Computed values

With HSE06, we obtain for Pt_{Si} (next to 3 Co and 6 Ti) in CoTiSi (P6̄2m) (1 in 9) (remark: doubtful: the average over energy may be far from the value at the Fermi level itself, and can even change the other way) a density of states N(E) averaged over approximately E_F ± 0.4 eV of 0.316 states/eV per atom.